First-principles data

Al3Pt12Cr (P4/mmm) was studied in DFT (r2SCAN), where its average Cr Bader charge equals 1.19 e, its average Pt Bader charge equals -0.64 e and its average Al Bader charge equals 2.17 e.